HSE06 predicts that a (110) surface slab of intermetallic Sc$_{3}$RuAg$_{2}$ (thickness t ≈ 9 Å (ordered-cell indices), Cd substitution at the outermost Ag sites) has a density of states within about 0.2 eV of the Fermi level of 0.605 states/eV per atom.

HSE06 predicts that tetragonal intermetallic Mg$_{2}$La$_{3}$In(110) surface (space group #123) (13.8-Å-thick slab) has a density of states within about 0.2 eV of the Fermi level of 0.741 states/eV per atom.

HSE06 predicts that a (11-20) slab of trigonal BaLaZn$_{2}$Si$_{2}$ (barium lanthanum zinc silicide) (space group #164) (6.4-Å-thick slab) (remark: doubtful) has a density of states within about 0.2 eV of the Fermi level of 0.333 states/eV per atom.

r2SCAN gives hexagonal intermetallic RuCo$_{2}$Ni(11-20) surface (space group #187) (7.7-Å-thick slab) a density of states within about 0.2 eV of the Fermi level of 0.973 states/eV per atom, a spin polarisation near the Fermi level of -35.72 % and a largest spin moment on one atom of 2.149 μB.

r2SCAN gives the (10-10) surface of NiGe (space group P6/mmm) (5.7 Å film) (remark: doubtful: the k-mesh, or the interpolation on it, may be too coarse) a density of states within about 0.2 eV of the Fermi level of 0.590 states/eV per atom.

AM05 predicts that a (010) slab of orthorhombic La$_{3}$SnSb$_{2}$ (lanthanum tin antimonide) (space group #71) (9.7-Å-thick slab) has a density of states within about 0.2 eV of the Fermi level of 0.710 states/eV per atom.

HISS predicts that tetragonal intermetallic CaCu$_{9}$Cd$_{2}$(100) surface (space group #127) (4.1-Å-thick slab) has a density of states within about 0.2 eV of the Fermi level of 0.365 states/eV per atom.

HSE06 gives tetragonal intermetallic TaRh (space group #129) a density of states within about 0.2 eV of the Fermi level of 0.599 states/eV per atom.